1. Ag3SF (space group No. 146): SevenNet-0 (machine-learned potential) elastic constant C44 7.29 GPa, Poisson's ratio (Hill average) 0.406, longitudinal speed of sound in a polycrystal 2.854 km/s, transverse speed of sound in a polycrystal 1.136 km/s, elastic Debye temperature 140.9 K
2. NaAlSiO4 (space group No. 82): PET-MAD-S 1.6 (machine-learned potential) elastic constant C44 39.60 GPa, Poisson's ratio (Hill average) 0.240, longitudinal speed of sound in a polycrystal 6.491 km/s, transverse speed of sound in a polycrystal 3.798 km/s, elastic Debye temperature 528.9 K; vs expt.: NaAlSiO4 (nepheline, P63): Poisson's ratio = 0.24 (natural mineral, Southeast Tuva)
3. CsGeSb (space group No. 156): PBEsol elastic constant C44 19.69 GPa, Poisson's ratio (Hill average) 0.266, longitudinal speed of sound in a polycrystal 3.057 km/s, transverse speed of sound in a polycrystal 1.727 km/s, elastic Debye temperature 175.6 K
4. In4AlSb5 (space group No. 160): PBEsol elastic constant C44 19.40 GPa, Poisson's ratio (Hill average) 0.289, Vickers hardness (empirical estimate) 3.289 GPa, longitudinal speed of sound in a polycrystal 3.678 km/s, transverse speed of sound in a polycrystal 2.003 km/s, elastic Debye temperature 206.4 K
5. Fe3PbGe2 (space group P-6m2): MACE-MPA-0 (machine-learned potential) elastic constant C44 28.09 GPa, Poisson's ratio (Hill average) 0.305, longitudinal speed of sound in a polycrystal 4.174 km/s, transverse speed of sound in a polycrystal 2.211 km/s, elastic Debye temperature 287.8 K
6. Cd7Se6Te (space group No. 160): Stillinger-Weber (force field) elastic constant C44 26.75 GPa, Poisson's ratio (Hill average) 0.265, longitudinal speed of sound in a polycrystal 3.926 km/s, transverse speed of sound in a polycrystal 2.221 km/s, elastic Debye temperature 240.8 K
7. CdTl4Sb4Te (space group No. 160): PBEsol elastic constant C44 12.52 GPa, Poisson's ratio (Hill average) 0.328, longitudinal speed of sound in a polycrystal 2.798 km/s, transverse speed of sound in a polycrystal 1.415 km/s, elastic Debye temperature 142.6 K
8. MgGeO3 (space group No. 155): rigid-ion Morse (force field) elastic constant C44 87.83 GPa, Poisson's ratio (Hill average) 0.289, longitudinal speed of sound in a polycrystal 8.143 km/s, transverse speed of sound in a polycrystal 4.434 km/s, elastic Debye temperature 688.2 K; vs expt.: MgGeO3 (ilmenite structure, R-3): longitudinal speed of sound = 7.97 km/s (polycrystal), transverse speed of sound = 4.21 km/s (polycrystal)
9. Pd5Pb7 (space group No. 107): SevenNet-l3i5 (machine-learned potential) elastic constant C44 9.72 GPa, Poisson's ratio (Hill average) 0.416, longitudinal speed of sound in a polycrystal 2.824 km/s, transverse speed of sound in a polycrystal 1.073 km/s, elastic Debye temperature 125.8 K
10. Au8Sn (space group No. 139): PET-OMat-S (machine-learned potential) elastic constant C44 4.83 GPa, Poisson's ratio (Hill average) 0.474, longitudinal speed of sound in a polycrystal 2.719 km/s, transverse speed of sound in a polycrystal 0.606 km/s, elastic Debye temperature 77.87 K
11. Al8Ga (space group No. 139): PET-MAD-S 1.6 (machine-learned potential) elastic constant C44 29.38 GPa, Poisson's ratio (Hill average) 0.352, longitudinal speed of sound in a polycrystal 5.828 km/s, transverse speed of sound in a polycrystal 2.783 km/s, elastic Debye temperature 369.7 K
12. TaPt2Ni (space group No. 119): PET-OMat-S (machine-learned potential) elastic constant C44 119.0 GPa, Poisson's ratio (Hill average) 0.336, longitudinal speed of sound in a polycrystal 4.557 km/s, transverse speed of sound in a polycrystal 2.267 km/s, elastic Debye temperature 308.3 K
13. TaPt8 (space group No. 139): EAM (force field) elastic constant C44 67.44 GPa, Poisson's ratio (Hill average) 0.413, longitudinal speed of sound in a polycrystal 3.838 km/s, transverse speed of sound in a polycrystal 1.479 km/s, elastic Debye temperature 200.9 K
14. MgCd3S2Te2 (space group P3m1): PBEsol elastic constant C44 11.70 GPa, Poisson's ratio (Hill average) 0.366, longitudinal speed of sound in a polycrystal 3.659 km/s, transverse speed of sound in a polycrystal 1.682 km/s, elastic Debye temperature 184.0 K
15. InAl2As2Sb (space group No. 156): SevenNet-0 (machine-learned potential) elastic constant C44 17.86 GPa, Poisson's ratio (Hill average) 0.330, Vickers hardness (empirical estimate) 3.096 GPa, longitudinal speed of sound in a polycrystal 4.286 km/s, transverse speed of sound in a polycrystal 2.160 km/s, elastic Debye temperature 238.2 K
16. Cd3HgZn3Se7 (space group R3m): Stillinger-Weber (force field) elastic constant C44 23.02 GPa, Poisson's ratio (Hill average) 0.294, longitudinal speed of sound in a polycrystal 4.014 km/s, transverse speed of sound in a polycrystal 2.166 km/s, elastic Debye temperature 244.6 K